## Pt(111) slab with a single N-for-Pt substitution at 4.6 Å depth, off-site relaxation of N
RPBE on rescaled rev-vdW-DF2 geometries results
remark: the same calculation in rev-vdW-DF2 missed its lab check on pure metals
reaction energy of N-for-Pt substitution by NH3 gas, with 3/2 H2(g) and solid Pt as by-products: 3.44 eV

## bare amorphous HfO2, ligand transfer O* + COF2 → O-COF* + F*, which hands F to a top Hf atom (originally bonded to 5 O), 1.19 nm² cell
transition-state theory on HSE06-D3(BJ)//r2SCAN+rVV10 results
remark: not checked against measurements; one patch of a glass that a learned potential made
log10(k/s⁻¹) from the adsorbed state at 150 °C: 11.2
log10(k/s⁻¹) from the adsorbed state at 250 °C: 11.4
log10(k/s⁻¹) from the adsorbed state at 350 °C: 11.5

## an adatom of P on free-standing monolayer 2H-WS2
r2SCAN+rVV10 results
remark: the same atoms are lower as another defect; such values missed their lab check
(+/0) level relative to the valence band maximum: 0.25 eV
(+/0) level's depth below the conduction band minimum: 1.73 eV
ε(+1/0) − E_vac: -5.71 eV
(0/-) level relative to the valence band maximum: 1.76 eV
(0/-) level's depth below the conduction band minimum: 0.21 eV
ε(0/-1) − E_vac: -4.19 eV

## Al atom occupying an Cu site in amorphous Cu50Zr50, mean value over the sites sampled
PBEsol on r2SCAN geometries results
remark: not checked against measurements; a learned potential made the glass
formation energy of the substitutional atom, bulk Al and Cu references: -0.36 eV

## gas-phase dissociation GeCl2(thf)⁻ (in loosely held pieces) → GeCl(thf) + Cl⁻, thf: tetrahydrofuran
ωB97M-V//ωB97X-D3(BJ) results
remark: not checked against measurements
dissociation energy at 0 K: 1.54 eV

## hydroxylated α-cristobalite SiO2(101) (4.9 OH/nm², single silanols), etch step (*O)SiF3 + H2O(g) → *OH + SiF3(OH)(g) (H2O breaking the last Si-O back bond), periodic slab with a lateral area of 1.63 nm²
transition-state theory on RPBE//r2SCAN+rVV10 results
remark: r2SCAN+rVV10 missed its lab check on barriers
log10 of the elementary-step rate per free surface site in s⁻¹ from the gas at p = 1 Torr and T = 25 °C: -20.4
log10 of the elementary-step rate per free surface site in s⁻¹ from the gas at p = 1 Torr and T = 250 °C: -11.2
log10 of the elementary-step rate per free surface site in s⁻¹ from the gas at p = 1 Torr and T = 600 °C: -6.1

## gas-phase DEA reaction TeCl2 + e⁻ → TeCl + Cl⁻
B2GP-PLYP-D3(BJ)//ωB97X-D3(BJ) results
remark: not checked against measurements
thermodynamic energy threshold E_thr at 0 K: -1.04 eV

## low-density amorphous structure of InGaZnO4 at 5.24 grams per cubic centimetre, H atom (neighbours Ga at 1.58 Å (which has 4 O); nearest O at 2.30 and 2.60 Å) at interstitial H (charge -1; as H on metal; nearest metals Ga at 1.6 Å, In at 2.7 Å, Ga at 2.7 Å, Ga at 2.9 Å and Zn at 2.9 Å)
LAK on r2SCAN geometries results
remark: such values missed their lab check, which had only other elements; a learned potential made the glass; usually not the lowest form at this charge
²H NMR quadrupolar coupling parameter C_Q: 0.069 MHz
EFG asymmetry parameter η: 0.10

## AlNi (space group Pm-3m, cubic), surface step with line direction [1-11] on the (110) plane, no reconstruction, monolayer-high, from the (3 2 -1) vicinal surface with 5.8 Å wide terraces
LDA on rescaled PBEsol geometries results
remark: such dipoles came out smaller than the few measured ones
step-edge dipole p_step per unit cell along the step (positive if the work function drops): 0.167 D

## (0001) surface of β-Si3N4 with 6.0 OH and 6.0 NH groups per square nanometre, MoO2Br2 adsorbed, 1.50 nm² slab cell, gas phase at 10 Pa
transition-state theory on r2SCAN+rVV10 results
remark: not checked against measurements; the slab has a lower form
log10 of the equilibrium fractional coverage by the intact molecule at 250 °C, ignoring reactions: -6.7

## formation of surface-bound AlCl2 and acac fragments from Al(acac)Cl2 adsorbed on the Al/Sc-terminated (111) facet of Al3Sc, acac: acetylacetonate
harmonic transition-state theory on r2SCAN+rVV10//rev-vdW-DF2 results
remark: the same calculation in rev-vdW-DF2 missed its lab check on barriers
log10 of the rate constant of the forward reaction in s⁻¹ at 200 °C: 5.7
log10 of the rate constant of the forward reaction in s⁻¹ at 300 °C: 7.2
log10 of the rate constant of the forward reaction in s⁻¹ at 400 °C: 8.2
300 °C reverse rate constant per site at unit coverages, log10(k/s⁻¹): 9.4
log10 of the reactive sticking coefficient at 300 °C: 0.0

## Hf0.75Zr0.25O2 in the polar orthorhombic Pca2_1 phase, fully relaxed, single Hf24Zr8O64 SQS
HSE06 on r2SCAN+rVV10 geometries results
theoretical energy band gap: 5.8 eV

## layered h-Al0.67Sc0.33N (constrained flat) with 18.8 cat.% Mg and charge-compensating nitrogen vacancies (6.25% of N sites), fully relaxed, single Al23Sc16Mg9N45 SQS
DFT-LDA results
remark: not checked against measurements
cell length a: 3.485 Å
c: 4.236 Å

## reaction of MoO2I2 gas with 3 CH3CH(CH3)OH gas to form solid molybdenum, 3 CH3C(CH3)O(g), 2 H2O(g) and 2 HI(g)
CCSD(T) with measured sublimation enthalpies results
298 K reaction enthalpy: 1.33 eV

## amorphous oxide of In and Zn in the atomic ratio 1:1, O atom (bonded to 1 In and 3 Zn at 1.97 to 2.11 Å), pristine structure from quench run 2
LAK on r2SCAN geometries results
remark: such values missed their lab check; a learned potential made the glass
nuclear quadrupole coupling constant C_Q of ¹⁷O: -3.97 MHz

## intermediate in the aqueous cleavage of the Ge-Si bond of GeH2(SiH3)-SiH3 (a cluster model of SiGe) by HO2⁻ (keeping its O-O bond), 3 further explicit waters, etchant at 1 mol/L, direct path with no adduct; at this point: with the bond broken and a new group on the center
B3LYP-D4/C-PCM results
distance between the central Ge and the leaving Si: 4.646 Å
Ge–O bond distance (new bond): 1.868 Å
entering group–reaction centre–leaving group bond angle: 53 deg